First-principles data

crystal, symmetry, system, functional, remark, result
In3GaAl2As6 (indium gallium aluminum arsenide), "P3m1, #156", "Bi substitutional on In (site 3 of 3), 1/9 substitution", r²SCAN, doubtful, total magnetic moment per cell 0.108 μB; highest spin moment of any atom 0.012 μB
B2SbAs, "R3m, #160", "neutral B vacancy defect (next to 1 As and 3 Sb), 32-atom simulation cell", LDA, doubtful, total magnetic moment per cell 0.247 μB; highest spin moment of any atom 0.083 μB
Ga3In3As5Sb, "P3m1, #156", "neutral Ga vacancy defect (site 2 of 3), 36-atom simulation cell", LDA, "doubtful: the moment doesn't fit the electron count, so bands are partly filled on this k-mesh", total magnetic moment per cell 0.616 μB; highest spin moment of any atom 0.111 μB
ordered Cd0.5Zn0.5Se, "P3m1, #156", "Bi substitutional on Se (next to 3 Cd and 1 Zn), 1/16 substitution", r²SCAN, "doubtful: the moment doesn't fit the electron count, so bands are partly filled on this k-mesh", total magnetic moment per cell 0.779 μB; highest spin moment of any atom 0.242 μB
perovskite MgKH3, -, "Ba substitutional on K, 1/8 substitution", r²SCAN, doubtful, total magnetic moment per cell 0.333 μB; highest spin moment of any atom 0.012 μB
Bi2O2S, "I4/mmm, #139", "N substitutional on O, 1/10 substitution", PBEsol, -, total magnetic moment per cell 1 μB; highest spin moment of any atom 0.126 μB
GaAlO3, Cm, "neutral Al vacancy (6-fold site), 30-atom cell", PBE, -, total magnetic moment per cell 2.999 μB; highest spin moment of any atom 0.482 μB
arsenopyrite FeAsS, -, "Se substitutional on As, 1/12 substitution", PBEsol, doubtful, total magnetic moment per cell 0.924 μB
HfWO5 (hafnium tungsten oxide), "Pmc21, #26", "P substitutional on O (site 1 of 5), P doping level: 10%", WC, -, total magnetic moment per cell 1 μB; highest spin moment of any atom 0.402 μB
As2FeAlO6, R3m, "neutral O interstitial, 40-atom cell", LDA, -, total magnetic moment per cell 20 μB; highest spin moment of any atom 4.108 μB
ordered Ge1.5Si1.5N4, "Pm, #6", "neutral N vacancy defect (site 1 of 8), 28-atom simulation cell", PBE, "doubtful: the moment doesn't fit the electron count, so bands are partly filled on this k-mesh", total magnetic moment per cell 0.875 μB; highest spin moment of any atom 0.137 μB
ordered Ga0.25Al0.75N, "P-43m, #215", "O substitutional on N, 1/16 substitution", LDA, doubtful, total magnetic moment per cell 0.000 μB; highest spin moment of any atom 0.000 μB
half-Heusler BiCoHf, "F-43m, #216", "Fe substitutional on Co, 1/8 substitution", LAK, -, total magnetic moment per cell 1 μB; highest spin moment of any atom 1.860 μB
SnSSe, "C2, #5", "Al substitutional on Sn (next to 2 S and 4 Se), 1/8 substitution", PBEsol, doubtful, total magnetic moment per cell 0.310 μB; highest spin moment of any atom 0.045 μB
1T-HfSe2, "P-3m1, #164", "neutral Se vacancy defect, 27-atom simulation cell, +0.8% equibiaxial strain parallel to (0001)", PBE+D3(BJ), doubtful, total magnetic moment per cell 0.442 μB; highest spin moment of any atom 0.035 μB
ordered MoSTe0.5Se0.5, "P3m1, #156", "neutral Se vacancy defect (site 2 of 2), 36-atom simulation cell", rev-vdW-DF2, doubtful, total magnetic moment per cell 0.103 μB; highest spin moment of any atom 0.028 μB
ZnO (zinc oxide), "P63mc, #186", "Cu substitutional on Zn (site 1 of 2), Cu doping level: 25%", LDA+U, doubtful, total magnetic moment per cell 0.479 μB; highest spin moment of any atom 0.257 μB
LaBi2FeO6 (lanthanum bismuth iron oxide), "R3, #146", "Cd substitutional on Bi (6-fold site), 1/6 substitution", r²SCAN, doubtful: the result may owe much to the strain of another method's geometry, total magnetic moment per cell 12 μB
corundum-type In2O3, R-3c, "neutral In vacancy, 30-atom cell", PBE, -, total magnetic moment per cell 3 μB; highest spin moment of any atom 0.482 μB
InAlN2, P3m1, "neutral Al vacancy, 36-atom cell", PBE, -, total magnetic moment per cell 2.992 μB; highest spin moment of any atom 0.489 μB
LaYNb2O8 (lanthanum yttrium niobium oxide), "C2, #5", "neutral Nb self-interstitial, 24-atom simulation cell", PBE, -, total magnetic moment per cell 1 μB; highest spin moment of any atom 0.343 μB
LiF, Fm-3m, "neutral F interstitial, 32-atom cell", LDA, -, total magnetic moment per cell 1 μB; highest spin moment of any atom 0.414 μB
LaYAl2O6 (lanthanum yttrium aluminum oxide), "R32, #155", "Pb substitutional on Al, 1/8 substitution", PBE, -, total magnetic moment per cell 1 μB; highest spin moment of any atom 0.242 μB
K3Cl2Br, "P-3m1, #164", "neutral Br vacancy defect, 36-atom simulation cell", vdW-DF-cx, -, total magnetic moment per cell 0.965 μB; highest spin moment of any atom 0.095 μB
ordered CdS0.5Se0.5, "P1, #1", "P substitutional on S (site 1 of 3), 1/6 substitution", PBEsol, doubtful, total magnetic moment per cell 0.417 μB; highest spin moment of any atom 0.068 μB
ordered Sn0.5Si0.5HfO4, "Imm2, #44", "neutral Hf vacancy defect (site 2 of 2), 24-atom simulation cell", PBEsol, -, total magnetic moment per cell 3.943 μB; highest spin moment of any atom 0.516 μB
natrite (Na2CO3), -, "B substitutional on C, B doping level: 12.5%", LDA, -, total magnetic moment per cell 0.989 μB; highest spin moment of any atom 0.301 μB
GaSb-I, -, "neutral Ga vacancy defect, 32-atom simulation cell", HSEsol, -, total magnetic moment per cell 3 μB; highest spin moment of any atom 0.196 μB
YAl3O6 (yttrium aluminum oxide), "R3, #146", "neutral Al vacancy defect (site 2 of 3), 40-atom simulation cell", optB86b-vdW, -, total magnetic moment per cell 3 μB; highest spin moment of any atom 0.317 μB
Nb2OC, Imm2, "neutral Nb vacancy (next to 4 C and 2 O), 36-atom cell", HSE06, doubtful, total magnetic moment per cell 0.250 μB; highest spin moment of any atom 0.053 μB
ordered Sn1.5Si1.5N4, "P-6, #174", "In substitutional on Si, 1/6 substitution", PBEsol, doubtful, total magnetic moment per cell 1 μB
SrCdF4, R-3m, "Ag substituting for Sr, 1 in 4", PBEsol, -, total magnetic moment per cell 1 μB; highest spin moment of any atom 0.506 μB